When Co2PtNiAl2 (P4mm) is calculated with PBEsol (remark: without LO-TO splitting), the highest-frequency Γ mode without LO–TO splitting is 377 cm-1. When Zr6C3N (C2) is calculated with AM05 (remark: doubtful: it includes the strain energy of another functional's geometry), the energy of mixing ΔE$_{mix}$ (reference states: Zr$_3$N$_2$ and Zr$_3$C$_2$, both in space group Immm) is -14.67 meV atom⁻¹. When a neutral Nb vacancy in YNbN2 (Pnma) (32-atom cell, from the pure elements) is calculated with HSE06 (remark: doubtful: it includes the strain energy of another functional's geometry), the energy of formation is 3.40 eV. We ran SCAN+rVV10 on a (0001) slab of Ti$_2$TaMo$_2$ (R$\bar{3}$m, no. 166) (4.6 Å thick) and found that its density of states within about 0.2 eV of the Fermi energy is 0.951 states/eV per atom. We ran PBEsol on Ga substituting for Al (5-fold site) in LaAl3Si (I4mm) (1 in 15) and found that its density of states within about 0.4 eV of the Fermi energy is 0.449 states/eV per atom. We ran LDA on Y$_5$Sn$_3$ (I4/mcm, no. 140) and found that its density of states within about 0.4 eV of the Fermi energy is 1.062 states/eV per atom. We ran r2SCAN on YPdGe2 (Cmcm) and found that its mean atomic volume is 19.4 A^3/atom. We ran r2SCAN on La$_8$GeSe$_4$S$_3$ (R$\bar{3}$m, no. 166) and found that its density of states within about 0.4 eV of the Fermi energy is 0.487 states/eV per atom. We ran HISS on a (10$\bar{1}$0) slab of Mg$_3$RuRh$_2$Sn$_3$ (P$\bar{6}$2m, no. 189) (19.5 Å thick) and found that its density of states within about 0.2 eV of the Fermi energy is 0.364 states/eV per atom. We ran r2SCAN+SOC on La$_2$GaAl$_2$Ge (P$\bar{6}$m2, no. 187) (remark: doubtful: it includes the strain energy of another functional's geometry) and found that its formation enthalpy is -0.76 eV per atom. We ran LDA on a (101) slab of Sc$_5$RhIn$_4$ (P4/mmm, no. 123) (12.5 Å thick) (remark: doubtful: it includes the strain energy of another functional's geometry) and found that its E$_{surf}$ is 1.64 J/m^2. When ordered InP$_{0.8}$As$_{0.2}$ (I$\bar{4}$, no. 82) is calculated with PBEsol, the compression modulus is 66 GPa. We ran PBEsol on La$_2$PdNi$_3$As$_4$ (P$\bar{4}$m2, no. 115) (remark: doubtful: the average over energy may be far from the value at the Fermi level itself, and can even change the other way) and found that its density of states within about 0.4 eV of the Fermi energy is 0.471 states/eV per atom. We ran HSE12s on a (110) slab of Zr$_2$Al$_3$ (P4/m, no. 83) (18.7 Å thick) (remark: doubtful: it includes the strain energy of another functional's geometry) and found that its E$_{surf}$ is 2.28 J/m^2. We ran r2SCAN on the Cd$_{In}$ defect in Pt$_8$In$_2$P (Cmmm, no. 65) (on 1 of 6 sublattice sites) and found that its lattice constant a is 5.612 Å, its b-axis lattice constant is 5.613 Å, its c-axis length is 11.11 Å, its average nearest-neighbor distance at the 12-coordinate dopant site is 2.851 Å and its atomic volume change ΔΩ/Ω$_0$ is -0.080 %. When PtGaS (P2$_1$, no. 4) is calculated with PBEsol, the compression modulus is 133 GPa.